First-principles data

When an O atom (bonded to 2 In, 1 Ga and 1 Zn; 3.42 Å from the defect) at an O vacancy holding one H (charge -1; as H on metal; the missing O was bonded to 3 In and 1 Ga; nearest metals Ga at 1.5 Å, Zn at 1.9 Å, Ga at 2.2 Å, Zn at 3.2 Å and Ga at 3.3 Å) in amorphous form of InGaZnO$_{4}$ is calculated with r2SCAN meta-GGA (remark: such values missed their lab check; a learned potential made the glass; metals trap two of the electrons, and in HSE06 such forms are almost never as stable as charge +1; the sign means little, as η is near 1), the ¹⁷O quadrupole coupling constant (C_Q) is -2.16 MHz and the EFG tensor asymmetry is 0.94. When an O atom (bonded to 3 Ga; 3.80 Å from the defect) at an O vacancy holding one H (charge -1; as H on metal; the missing O was bonded to 2 Ga and 2 Zn; nearest metals Ga at 1.4 Å, Ga at 1.7 Å, Ga at 2.1 Å, Ga at 3.0 Å and Ga at 3.6 Å) in amorphous Ga-Zn oxide (Ga:Zn = 5:1) is calculated with HSE06 on r2SCAN geometries (remark: such values missed their lab check; a learned potential made the glass; metals trap two of the electrons, and in HSE06 such forms are almost never as stable as charge +1), the ¹⁷O quadrupole coupling constant (C_Q) is 6.07 MHz. When an O atom (bonded to 2 In and 1 Zn; 3.16 Å from the defect) at an O vacancy (charge 0; the missing O was bonded to 4 Zn; nearest metals Zn at 1.7 Å, Zn at 1.8 Å, Zn at 2.0 Å, Zn at 2.1 Å and Zn at 2.8 Å) in amorphous In-Ga-Zn oxide (In:Ga:Zn = 1:1:4) is calculated with HSE06 on r2SCAN geometries (remark: such values missed their lab check; a learned potential made the glass), the ¹⁷O quadrupole coupling constant (C_Q) is 3.64 MHz. We ran r2SCAN meta-GGA on an O atom (of a hydroxyl; neighbours Ga at 2.04 Å (which has 5 O), Ga at 2.07 Å (5 O), Zn at 2.13 Å (5 O); H at 0.974 Å; 0.97 Å from the defect) at interstitial H (charge +1; as a hydroxyl; nearest metals Ga at 2.3 Å, Zn at 2.4 Å, Ga at 2.5 Å, Ga at 2.9 Å and In at 3.3 Å) in amorphous In-Ga-Zn oxide (In:Ga:Zn = 2:1:2) (remark: such values missed their lab check; a learned potential made the glass; includes a lasting rearrangement of the glass) and found that its ¹⁷O quadrupole coupling constant (C_Q) is -4.94 MHz and its EFG tensor asymmetry is 0.60.